DFT results

diamond cubic Si (space group Fd-3m), vacancy of Si next to a vacancy of Si, net spin 1 μB at charge -1 and 0 μB at charge -2 by HSE06 (remark: the spin is unsure; may be a broken-symmetry spin state) → charge-state transition level (−2/−1) referenced to the VBM 0.96 eV, charge-state transition level (−2/−1) under the CBM 0.18 eV